Simulation summary

Formula; Theory; Workfunction [eV]; Ordering energy [meV]; Interfacial work of separation [J/m²]
MgO/NiO/MgO/Pd(100) heterostructure (ε = +1.5%); PBE+U; 3.38; 92.8; 0.733
Ag(100)|MgO|NiO|NiO at −1.5% strain; PBE+U; 3.56; 72.9; 0.322